Calculated properties

Within LDA, Bi_Zn (site 1 of 3) in BeZnO2 (P3m1, #156) (on 1 of 12 sublattice sites) (remark: doubtful) is found to have a total spin magnetic moment of the cell of 0.000 μB and a maximum local spin moment of 0.000 μB.
A (11-20)-oriented surface of Sr2PtAgAs2 (P-6m2, #187) (film thickness 8.7 Å) was studied in PBEsol, where its E_vac − E_F equals 3.76 eV.